Calculated properties

an O vacancy with added F near the interface of amorphous SiO2 on amorphous InGaZnO4 (model 2), 1.2 Å into the amorphous InGaZnO4 from interface 1
functional: r2SCAN meta-GGA
remark: one site in one model; not checked against measurements
E<sub>b</sub>(F) at constant q = +1 (vs. free F atom, E<sub>b</sub> > 0 means bound): 6.12 eV

W substituting for Ga, with F added, near the a-Al<sub>2</sub>O<sub>3</sub>/a-InGaZnO<sub>4</sub> interface, d<sub>int</sub> = 2.4 Å (in a-InGaZnO<sub>4</sub>, from interface #1)
functional: HISS
remark: one site in one model; includes a wider rearrangement of the stack; not checked against measurements
E<sub>b</sub>(F) at constant q = +2 (vs. free F atom, E<sub>b</sub> > 0 means bound): 5.49 eV
E<sub>b</sub>(F) at E<sub>F</sub> = E<sub>V</sub> of a-InGaZnO<sub>4</sub> (vs. free F atom, E<sub>b</sub> > 0 means bound): 2.37 eV
detachment energy of fluorine as a free atom when the Fermi level lies at midgap of amorphous InGaZnO<sub>4</sub>: 4.15 eV
E<sub>b</sub>(F) at E<sub>F</sub> = E<sub>C</sub> of a-InGaZnO<sub>4</sub> (vs. free F atom, E<sub>b</sub> > 0 means bound): 5.49 eV